First-principles data

According to r2SCAN, LiMoN2 (R3m, #160) has a zero-field quadrupolar resonance frequency ν_NQR for Li-7 of 0.019 MHz and a ⁷Li QCC of 0.037 MHz.